Mn2FeCl6 (space group Pnnm) / HSE06+D3 / ΔEf: -1.64 eV/atom
NiLuP (space group P6₃/mmc) / DFT (r2SCAN) / ΔEf: -1.29 eV/atom
gadolinium orthoborate (GdBO₃) (space group Pbcm) / DFT (PBE) / ΔEf: -2.86 eV/atom
Rb2LiYF6 (space group Fm-3m) / DFT (r2SCAN) / ΔEf: -3.60 eV/atom
bowieite (rhodium sesquisulfide) / r2SCAN+rVV10 / ΔEf: -0.65 eV/atom [experiment: formation enthalpy = -262.47 kJ/mol (298 K)]
AlOF (space group P31m) / r2SCAN+D4 / ΔEf: -3.44 eV/atom
AlNi₂Si (space group Pmc2₁) / DFT (r2SCAN) / ΔEf: -0.45 eV/atom
Bi₃Mg₃Pm (space group P6₃/mmc) / DFT (r2SCAN) / ΔEf: -0.53 eV/atom
Si₉Sb (space group P2/m) / r2SCAN+rVV10 / ΔEf: 0.07 eV/atom
Sc2CoIn (space group P4/mmm) / DFT (PBEsol) / ΔEf: -0.45 eV/atom
Lu₂BaF₈ (space group C2/m) / DFT (r2SCAN) / ΔEf: -4.38 eV/atom
LuCl₂ (space group P4₂/mnm) / DFT (r2SCAN) / ΔEf: -2.04 eV/atom